| Formula | Symmetry | Theory | Result |
|---|---|---|---|
| pyrite-type MgTe2 | Pa-3 | PBEsol | Voigt–Reuss–Hill shear modulus 23.44 GPa; Hill Young's modulus EH 59.41 GPa; C11 74.26 GPa; C12 26.64 GPa; C44 23.20 GPa; highest zone-center phonon frequency of the computed cell 226.5 cm^-1 |
| Hf3GaN2 | Immm | HSE06 | DOS within ~0.2 eV of EF 0.223 states/eV per atom |
| CoAl2Cu | P4/mmm | optB86b-vdW | DOS within ~0.4 eV of EF 0.416 states/eV per atom; spin polarisation in the vicinity of the Fermi level -3.56 %; highest spin magnetic moment among all atomic sites 0.454 μB |
| K3H2F | P-3m1 | r2SCAN | lowest zone-centre optic mode frequency (negative when imaginary) 75.43 cm^-1; relative permittivity εr (electronic contribution, averaged over directions) 2.353; long-wavelength refractive index n∞ averaged over polarisation directions 1.534; birefringence (ne − no) -0.012 |